DFT-PBEsol gives a neutral vacancy on the copper sublattice in Ca4CuGa intermetallic [I422, no. 97] (supercell size: 24 atoms, reference: pure elements) a formation energy E_f of 0.24 eV.
r2SCAN+rVV10 gives a neutral palladium-on-tin antisite defect in palladium tin germanide (Pd5SnGe) [P4/mmm, no. 123] (supercell size: 28 atoms, reference: pure elements) (remark: doubtful: it includes the strain energy of another functional's geometry) a formation energy E_f of 2.16 eV.
DFT-PBEsol gives a neutral vacancy on the yttrium sublattice (site 3 of 3) in Y5SiSe5 [P-1, no. 2] (supercell size: 33 atoms, reference: pure elements) (remark: doubtful: it relaxed to a cell whose proportions differ from the given one's by over 8%) a formation energy E_f of 4.44 eV.
vdW-DF3-opt2 predicts that the neutral carbon self-interstitial in tantalum tungsten carbide (Ta2W3C5) [P-6m2, no. 187] (supercell size: 40 atoms, reference: pure elements) (remark: doubtful: it includes the strain energy of another functional's geometry) has a formation energy E_f of 0.19 eV.
DFT-HSE06 gives a neutral aluminum-on-phosphorus antisite defect (site 2 of 4) in ordered Ga0.2Al0.8P0.8As0.2 [Cm, no. 8] (supercell size: 30 atoms, reference: pure elements) (remark: doubtful: it includes the strain energy of another functional's geometry) a formation energy E_f of 4.81 eV.
DFT-r2SCAN predicts that a neutral carbon interstitial in hafnium zirconium nitride (Hf3Zr4N7) [C2/m, no. 12] (supercell size: 42 atoms, reference: pure elements) has a formation energy E_f of 3.88 eV.
DFT-HSE06 predicts that the neutral rubidium self-interstitial in Rb3NbSe3Te [R3m, no. 160] (supercell size: 32 atoms, reference: pure elements) (remark: doubtful: it includes the strain energy of another functional's geometry) has a formation energy E_f of 0.57 eV.
r2SCAN+D3(BJ) gives a neutral Sn vacancy in K2CdSn [Cmcm] (32-atom cell, from the pure elements) (remark: doubtful) a formation energy E_f of 1.82 eV.
r2SCAN+D3(BJ)-ATM predicts that a neutral vacancy on the titanium sublattice (17-fold site) in Ti5Si3N [P63/mcm, no. 193] (supercell size: 36 atoms, reference: pure elements) has a formation energy E_f of 4.64 eV.
DFT-PBEsol predicts that a neutral aluminum-on-cobalt antisite defect (site 2 of 2) in TaCo6Al intermetallic [P-6m2, no. 187] (supercell size: 24 atoms, reference: pure elements) has a formation energy E_f of -0.62 eV.
DFT-r2SCAN gives a neutral carbon interstitial in calcium platinum aluminum silicide (CaPt2AlSi) [P4/nmm, no. 129] (supercell size: 30 atoms, reference: pure elements) a formation energy E_f of 1.86 eV.
SG4 predicts that a neutral vacancy on the tin sublattice in ordered Sn0.125Ge0.875 [P-4m2, no. 115] (supercell size: 32 atoms, chemical potential limit: Ge-rich) (remark: doubtful: it includes the strain energy of another functional's geometry) has a formation energy E_f of 2.20 eV.
DFT-HSE06 predicts that a neutral As vacancy (site 4 of 8) in In3Ga3Al2As8 [R3m] (64-atom cell, from the pure elements) (remark: doubtful: it includes the strain energy of another functional's geometry) has a formation energy E_f of 2.49 eV.
DFT-r2SCAN predicts that a neutral nitrogen interstitial in Zr6FeGa2 intermetallic [P-62m, no. 189] (supercell size: 27 atoms, reference: pure elements) has a formation energy E_f of -2.92 eV.
PET-OMat-S (machine-learned potential) gives a neutral Zn vacancy (site 2 of 3) in MgCd2Zn3Te6 [Pmm2] (24-atom cell, from the pure elements) a formation energy E_f of 2.27 eV.
r2SCAN-L gives a neutral silver-on-palladium antisite defect (site 1 of 3) in palladium silver selenide (Pd3AgSe6) [R3, no. 146] (supercell size: 40 atoms, reference: pure elements) (remark: doubtful: it includes the strain energy of another functional's geometry) a formation energy E_f of 1.06 eV.
PET-OMat-S (machine-learned potential) predicts that a neutral Pt-on-Pd antisite (14-fold site) in BaPt4Pd8 [C2/m] (26-atom cell, from the pure elements) has a formation energy E_f of 0.15 eV.
PET-OMAD-S (machine-learned potential) predicts that the neutral rhodium self-interstitial in BaRhAl6 intermetallic [P4/mmm, no. 123] (supercell size: 32 atoms, reference: pure elements) has a formation energy E_f of -1.98 eV.
r2SCAN+SOC gives a neutral Y vacancy in LaYAuZn [P4mm] (32-atom cell, from the pure elements) (remark: doubtful: it includes the strain energy of another functional's geometry) a formation energy E_f of 1.53 eV.
DFT (LDA) predicts that a neutral Al vacancy (next to 5 Ni and 3 Ru) in RuNi2Al3 [P-3m1] (36-atom cell, from the pure elements) (remark: doubtful: it includes the strain energy of another functional's geometry) has a formation energy E_f of 3.18 eV.
SevenNet-0 (machine-learned potential) predicts that a neutral vacancy on the cadmium sublattice (site 8 of 8) in ordered CdS0.125Se0.875 [P3m1, no. 156] (supercell size: 48 atoms, reference: pure elements) has a formation energy E_f of 3.01 eV.
AM05 gives a neutral zirconium-on-tin antisite defect in ordered Hf0.5Zr0.5SnS4 [C2/m, no. 12] (supercell size: 24 atoms, reference: pure elements) (remark: doubtful: it includes the strain energy of another functional's geometry) a formation energy E_f of -3.50 eV.
rVV10 predicts that a neutral sulfur-on-hafnium antisite defect in ordered Hf0.5Zr0.5S1.5Te0.5 [P-3m1, no. 164] (supercell size: 36 atoms, reference: pure elements) has a formation energy E_f of 6.25 eV.
DFT-r2SCAN predicts that a neutral Al vacancy (next to 4 Al, 2 Cu, 6 Ni and 2 Ti) in TiNi2CuAl2 [Amm2] (24-atom cell, from the pure elements) has a formation energy E_f of 2.14 eV.
SevenNet-l3i5 (machine-learned potential) gives a neutral vacancy on the phosphorus sublattice in LaMnNP [P4/nmm, no. 129] (supercell size: 32 atoms, reference: pure elements) a formation energy E_f of 2.82 eV.
r2SCAN+D3(BJ)-ATM predicts that a neutral fluorine interstitial in strontium platinum tungsten oxide (SrPtWO6) [P312, no. 149] (supercell size: 27 atoms, reference: pure elements) has a formation energy E_f of -0.89 eV.
DFT (LDA) predicts that a neutral vacancy on the magnesium sublattice in ordered Mg0.25Cd0.75O [Cmmm, no. 65] (supercell size: 32 atoms, reference: pure elements) (remark: doubtful: it includes the strain energy of another functional's geometry) has a formation energy E_f of 6.81 eV.
DFT-PBEsol predicts that a neutral vacancy on the cobalt sublattice in cobalt copper sulfide (Co3Cu3S8) [R-3m, no. 166] (supercell size: 28 atoms, reference: pure elements) has a formation energy E_f of 3.02 eV.
r2SCAN+rVV10 predicts that a neutral vacancy on the nickel sublattice (site 5 of 8) in FePtPd2Ni12 intermetallic [Pmm2, no. 25] (supercell size: 32 atoms, reference: pure elements) (remark: doubtful: it includes the strain energy of another functional's geometry) has a formation energy E_f of 1.16 eV.
DFT-r2SCAN predicts that a neutral vacancy on the indium sublattice (next to 2 N) in In4NAs3 [P-4m2, no. 115] (supercell size: 32 atoms, reference: pure elements) has a formation energy E_f of 3.35 eV.
r2SCAN+D3(BJ)-ATM gives a neutral tantalum-on-tungsten antisite defect (next to 8 W) in TaW8 intermetallic [I4/mmm, no. 139] (supercell size: 27 atoms, chemical potential limit: Ta-rich) a formation energy E_f of -0.42 eV.
r2SCAN+D4 predicts that a neutral vacancy on the oxygen sublattice in LaAuOS [Cmme, no. 67] (supercell size: 32 atoms, reference: pure elements) has a formation energy E_f of 6.56 eV.